Simulation summary

r2SCAN meta-GGA gives BaMg2ZnSi [No. 107] a field gradient Vzz (Si) of 1.66 ×10²¹ V/m² and a field gradient's asymmetry (Si) of 0.00.
r2SCAN meta-GGA gives Mg2Ti [No. 164] a width of hyperbolic range of 0.08 eV and a mean interband ε2 from 800 to 2500 nm of 59.
HSE06 hybrid DFT predicts that Li4SrCaSi2O8 [No. 57] has a theoretical least direct gap of 6.74 eV and a theoretical band gap with spin-orbit coupling of 6.74 eV.
r2SCAN meta-GGA predicts that ordered Ge0.3125Si0.6875 [No. 1] has a volume of 20.9 Å³/atom.
r2SCAN meta-GGA predicts that Ti4Pd5Zn [No. 123] has an interband ε2 (3 eV) of 13 and an interband ε2 (5 eV) of 9.7.
r2SCAN meta-GGA predicts that CrPd5Au2 [No. 139] has an absorption of a small sphere in water (400 to 700 nm) of 20 μm²/μm³ and an absorption of a small sphere in water (700 to 1350 nm) of 4.1 μm²/μm³.
r2SCAN+rVV10 gives La5RhS4 [No. 139] an interband ε2 (0.5 eV) of 54, an interband ε2 (0.75 eV) of 27, an interband ε2 (1 eV) of 16, an interband ε2 (1.25 eV) of 13, an interband ε2 (1.5 eV) of 7.5 and an interband ε2 (2 eV) of 3.7.
r2SCAN meta-GGA predicts that Ba2InGe3 [No. 8] has an electrons per atom (filled shells, Ge 4s) of 1.5, a band centre from the Fermi level (filled shells, Ge 4s) of -8.41 eV, an electrons per atom (filled shells, Ge 4p) of 3.1 and a band centre from the Fermi level (filled shells, Ge 4p) of -2.62 eV.
r2SCAN meta-GGA predicts that PdSeO3 [No. 62] has an elastic constant (C11) of 83.0 GPa, an elastic constant (C12) of 21.4 GPa, an elastic constant (C13) of -1.8 GPa, an elastic constant (C22) of 123 GPa, an elastic constant (C23) of 30.8 GPa and an elastic constant (C33) of 46.7 GPa.
r2SCAN+rVV10 shifted to the HSE06 gap gives Ac2SeS2 [No. 164] a refractive index at long wavelengths of 2.38, an electronic permittivity of 5.69, a refractive index at 589 nm of 2.51, a birefringence at long wavelengths of 0.027, a birefringence at 589 nm of 0.027 and a Abbe number of 15.
r2SCAN meta-GGA gives Ca2Hf3O8 [No. 12] a mean Bader basin volume (Ca) of 12.8 Å³, a mean Bader basin volume (Hf) of 10.1 Å³ and a mean Bader basin volume (O) of 15.9 Å³.
r2SCAN meta-GGA predicts that ScMgInSn [Pmmm] has a quadrupole coupling size (Mg) of 3.42 MHz, a highest NQR line (Mg) of 0.971 MHz, a field gradient Vzz (In) of -13.1 ×10²¹ V/m², a field gradient's asymmetry (In) of 0.61, a quadrupole coupling size (In) of 245 MHz and a highest NQR line (In) of 39.5 MHz.
r2SCAN meta-GGA gives ZrPdAuGa [No. 216] a nearest neighbours (Pd–Ga) of 2.82 Å, a nearest neighbours (Zr–Au) of 2.82 Å and a nearest neighbours (Zr–Pd) of 2.82 Å.
r2SCAN meta-GGA predicts that TiNbMo4 [No. 65] has a volume of 16.0 Å³/atom.
r2SCAN meta-GGA predicts that Rh2SbTe [P-6m2] has a colour CIELAB (L*) of 77, a colour CIELAB (a*) of 1, a colour CIELAB (b*) of 9 and a colour CIELAB (C*) of 9.
r2SCAN shifted to the HSE06 gap gives Ba3ZnB5O10(PO4) [No. 31] a refractive index at 589 nm (along a) of 1.70, a refractive index at 589 nm (along b) of 1.69 and a refractive index at 589 nm (along c) of 1.67.
r2SCAN+rVV10 predicts that C14H22O2 [P21] has a mean electron effective mass of 11.00 m_e.
r2SCAN meta-GGA predicts that SrMgAl2 [No. 63] has an elastic constant (C11) of 88.5 GPa, an elastic constant (C12) of 19.3 GPa, an elastic constant (C13) of 22.7 GPa, an elastic constant (C22) of 81.3 GPa, an elastic constant (C23) of 13.5 GPa and an elastic constant (C33) of 98.0 GPa.
r2SCAN meta-GGA gives RbKPb2F6 [No. 38] a hole mass (along a) of 0.82 m_e, a hole mass (along c) of 1.0 m_e and a hole mass (along b) of 1.1 m_e.
r2SCAN meta-GGA gives CaRhIn [No. 62] an interband ε2 (0.5 eV) of 59, an interband ε2 (0.75 eV) of 43, an interband ε2 (1 eV) of 30, an interband ε2 (1.25 eV) of 24, an interband ε2 (1.5 eV) of 22 and an interband ε2 (2 eV) of 16.
HSE06 hybrid DFT gives LiY3S4 [No. 221] a theoretical band gap of 0.00 eV.
r2SCAN meta-GGA gives Mn2WAl [No. 225] a mean Bader basin volume (Mn) of 13.2 Å³, a mean Bader basin volume (W) of 20.1 Å³ and a mean Bader basin volume (Al) of 10.5 Å³.
r2SCAN meta-GGA predicts that Ba2Mg3In [No. 166] has a colour CIELAB (L*) of 80, a colour CIELAB (a*) of 1, a colour CIELAB (b*) of 8 and a colour CIELAB (C*) of 8.
r2SCAN meta-GGA gives HfCoC [No. 189] a sizes of spin moments (with spin-orbit coupling, Co) of 1.16 μB.